formula; space group; system; method; DOS near EF (about ±0.2 eV) [states/eV per atom]
Sn₄GeSiC₂; Pm; at 4 GPa; vdW-DF2; 0.191